## cubic CoSi₂ (cobalt silicide) (Fm-3m, #225), Rh solute, rich limits set by the pure elements or spontaneous vacancies, ignoring other compounds
PBEsol on r2SCAN geometries results
remark: not checked against measurements
equilibrium activation energy for diffusion by the interstitial mechanism, relative to its most stable site (Co-rich limit): 2.62 eV
equilibrium activation energy for diffusion by the interstitial mechanism, relative to its most stable site (Si-rich limit): 3.41 eV

## cubic W (Pm-3n, #223), Cr solute
PBEsol on r2SCAN geometries results
remark: the same calculation in r2SCAN missed its lab check
equilibrium activation energy for diffusion by the interstitial mechanism, relative to its most stable site: 6.11 eV

## orthorhombic ZrSi₂ (zirconium silicide) (Cmcm, #63), Rh solute, rich limits set by the pure elements or spontaneous vacancies, ignoring other compounds
RPBE on r2SCAN geometries results
remark: not checked against measurements
equilibrium activation energy for diffusion by the interstitial mechanism, relative to its most stable site (Zr-rich limit): 3.04 eV
equilibrium activation energy for diffusion by the interstitial mechanism, relative to its most stable site (Si-rich limit): 2.92 eV

## NiSi2 (Fm-3m), dissolved Ta, rich limits set by the pure elements or spontaneous vacancies, ignoring other compounds
RPBE on r2SCAN geometries results
remark: not checked against measurements; this route is in doubt
equilibrium activation energy for diffusion by the interstitial mechanism, relative to its most stable site (Ni-rich limit): 4.81 eV
equilibrium activation energy for diffusion by the interstitial mechanism, relative to its most stable site (Si-rich limit): 4.68 eV

## hexagonal NbN (niobium nitride) (P-6m2, #187), Ti solute, rich limits set by the pure elements or spontaneous vacancies, ignoring other compounds
RPBE on r2SCAN geometries results
remark: not checked against measurements; this route is in doubt
equilibrium activation energy for diffusion by the interstitial mechanism, relative to its most stable site (Nb-rich limit): 11.19 eV
equilibrium activation energy for diffusion by the interstitial mechanism, relative to its most stable site (N-rich limit): 13.10 eV

## hexagonal Ti₅Si₃ (titanium silicide) (P6₃/mcm, #193), Nb solute, rich limits set by the pure elements or spontaneous vacancies, ignoring other compounds
PBEsol on r2SCAN geometries results
remark: not checked against measurements
equilibrium activation energy for diffusion by the interstitial mechanism, relative to its most stable site (Ti-rich limit): 3.29 eV
equilibrium activation energy for diffusion by the interstitial mechanism, relative to its most stable site (Si-rich limit): 4.63 eV

## hexagonal ZrB₂ (zirconium boride) (P6/mmm, #191), Pt solute, rich limits set by the pure elements or spontaneous vacancies, ignoring other compounds
r2SCAN meta-GGA results
remark: not checked against measurements; may not be converged with the cell's size; this route is in doubt
equilibrium activation energy for diffusion by the interstitial mechanism, relative to its most stable site (Zr-rich limit): 9.63 eV
equilibrium activation energy for diffusion by the interstitial mechanism, relative to its most stable site (B-rich limit): 9.16 eV

## tetragonal IrO₂ (iridium oxide) (P4₂/mnm, #136), Ta solute, rich limits set by the pure elements or spontaneous vacancies, ignoring other compounds
RPBE on r2SCAN geometries results
remark: not checked against measurements; this route is in doubt
equilibrium activation energy for diffusion by the interstitial mechanism, relative to its most stable site (Ir-rich limit): 6.94 eV
equilibrium activation energy for diffusion by the interstitial mechanism, relative to its most stable site (O-rich limit): 8.76 eV